Compound & Space group & Case & Method & Remark & Cl offset from the closest perfect-lattice Si site [angstrom] \\
\hline
orthorhombic RhSi & Pnma & single additional Cl atom, having taken the site of one Si, which it pushed off & DFT-r2SCAN & may depend on the cell's size & 0.49 \\